Calculated properties

intermetallic Nb2CrMn in P4/mmm, neutral V_Mn defect, supercell size: 32 atoms
functional: r2SCAN+rVV10
mean density of states in a window of roughly ±0.4 eV centred on EF: 0.780 states/eV per atom

MgYAg6 in C2/m, Pb substituting for Ag (next to 8 Ag, 3 Mg and 1 Y), 16.7% Pb
functional: PBEsol
mean density of states in a window of roughly ±0.4 eV centred on EF: 0.346 states/eV per atom

IrIn5 in Pmma
functional: r2SCAN
mean density of states in a window of roughly ±0.4 eV centred on EF: 0.332 states/eV per atom

SrIrZn2 in P63/mmc, Al substituting for Zn, 1 in 16
functional: HSE12s
remark: doubtful: the cells may differ in a second way, such as a distortion that only some of them made, so their differences needn't come from the stated change
mean density of states in a window of roughly ±0.4 eV centred on EF: 0.434 states/eV per atom

L12 TiPd3 in Pm-3m, Pt substituting for Pd, 2.08% Pt
functional: SOGGA
mean density of states in a window of roughly ±0.4 eV centred on EF: 0.880 states/eV per atom

intermetallic Ca3Pt4Zn7 in P-1, Cd_Zn defect (next to 3 Pt and 5 Zn), 1 out of 14
functional: PBEsol
mean density of states in a window of roughly ±0.4 eV centred on EF: 0.381 states/eV per atom

strontium titanium osmium oxide (Sr2TiOsO6) in Fm-3m, N_O defect, 1 out of 18
functional: HISS
remark: doubtful: the cells may be in different spin or electronic states, so their differences needn't come from the stated change
mean density of states in a window of roughly ±0.4 eV centred on EF: 0.090 states/eV per atom

rhodium nickel selenide (RhNi3Se8) in P-3m1
functional: LDA
mean density of states in a window of roughly ±0.4 eV centred on EF: 0.436 states/eV per atom